| compound | space group | system | theory | remark | result |
|---|---|---|---|---|---|
| neutral Si–O bond hydrolysis in SiF3–OSiH3 (SiO2 cluster model) in water | - | in neat water with 2 additional explicit waters, associative route | DLPNO-CCSD(T)/CBS//B3LYP-D4 plus ωB97M-V/SMD solvation | this method missed its lab check | maximum Gibbs energy rise from the reactants or any minimum to a later transition state at 25 °C 42.5 kJ/mol; log10(k_Eyring/s⁻¹) per bond at 25 °C in pure water 5.3 |
| α-cristobalite SiO2(101) with 4.9 single silanols per nm² | - | C atom (in C8H24GeO2SbSi2; bonded to 3 H and O; one of 2 alike) of the adsorbed product of the step O-Ge(OMe)3* + Sb(SiMe3)3 → O-Ge(OMe)2(Sb(SiMe3)2)* + SiMe3(OMe) (earlier: Ge(OMe)4 binds at O-H and loses OMe as MeOH), coverage 0.61 per nm² | HSE06 ΔSCF on r²SCAN+rVV10 geometries | not checked against measurements; the product may have lower forms; less sure, as electrons probably drifted into a level that the hole pulls down | core-level C 1s binding-energy shift (relative to C bonded to 3 H and O in gaseous Ge(OMe)4) -0.30 eV |
| pristine GaN(10-10) | - | Cl atom (bonded to Ga of the surface) of reacted SiHCl3 (split into Cl2HSi (on Ga and N) and Cl (on Ga)), areal coverage of 1.01 per square nanometer | HSE06 ΔSCF on r²SCAN+rVV10 geometries | its lab check passed, but had no case like this; other products may be lower | Cl 2p3/2 core-level binding energy (CLBE, from the surface's pre-adsorption vacuum level, aligned to one measured peak) 203.45 eV |
| NbC | Fm-3m | Ge migration by the vacancy mechanism, on C's site, paired with a vacancy of C | r2SCAN meta-GGA | not checked against measurements; activation energies built on it missed their lab check | barrier to long-range 3D migration 3.26 eV; E_saddle,max (solute hops) − E_min (solute–vacancy pair) 3.26 eV |